DFT results

## monoclinic CsZnGaBr4 in P2_1/m
r2SCAN+rVV10 results
electron effective mass: 0.96 m_e

## hexagonal K3SmSi2O7 in P6_3/mcm
DFT (r2SCAN) results
electron effective mass: 0.59 m_e

## Li2RaGeS4 in I-42m
DFT (r2SCAN) results
electron effective mass: 0.48 m_e

## monoclinic K2HoBiS4 in P2/m
r2SCAN+rVV10 results
electron effective mass: 0.47 m_e

## PbCu(SO4)(OH)2 in P21/m
r2SCAN+rVV10 results
electron effective mass: 3.00 m_e

## cubic Y3Sc2Ga3O12 in Ia-3d
DFT (r2SCAN) results
electron effective mass: 0.46 m_e

## tetragonal Cs2RbNbTe4 in I-42m
r2SCAN+rVV10 results
electron effective mass: 0.94 m_e

## C6H24F6N2O2Sn in C2/m
r2SCAN+rVV10 results
electron effective mass: 1.10 m_e

## orthorhombic Pb2PdF6 in Cmce
DFT (r2SCAN) results
electron effective mass: 2.00 m_e

## monoclinic ordered Ba3Sb1.5P0.5 in P2_1/c
r2SCAN+rVV10 results
electron effective mass: 0.34 m_e

## Tl2AuAsBr6 in P1
r2SCAN+rVV10 results
electron effective mass: 0.48 m_e

## rhombohedral NiRuF6 in R-3
r2SCAN+U results
electron effective mass: 18.00 m_e

## trigonal C7H10Cl3NO4 in P3_1
r2SCAN+rVV10 results
electron effective mass: 14.00 m_e

## monoclinic Rb3LaBi2S6 in C2/m
r2SCAN+rVV10 results
electron effective mass: 0.87 m_e

## Ca4CuP3 in P63/mmc
DFT (r2SCAN) results
electron effective mass: 1.90 m_e

## tetragonal Na2SrBiH in P4/mmm
r2SCAN+rVV10 results
electron effective mass: 0.42 m_e

## trigonal Cs2NaCrBr6 in P-3m1
r2SCAN+U+rVV10 results
electron effective mass: 3.10 m_e

## trigonal Mg2Al2Se5 in P-3m1
r2SCAN+rVV10 results
electron effective mass: 0.22 m_e

## C9H12BrNO3S in P-1
r2SCAN+rVV10 results
electron effective mass: 8.50 m_e

## K2RuBr2F4 in C2/m
DFT (r2SCAN) results
electron effective mass: 14.00 m_e

## monoclinic SrLaCoFeO6 in Cm
r2SCAN+U results
electron effective mass: 0.70 m_e

## hexagonal RbCa(CO3)F in P-6m2
DFT (r2SCAN) results
electron effective mass: 0.58 m_e

## orthorhombic Rb2KVS4 in Pmmn
r2SCAN+rVV10 results
electron effective mass: 1.80 m_e

## orthorhombic AlAm3O6 in Cmc2_1
DFT (r2SCAN) results
electron effective mass: 22.00 m_e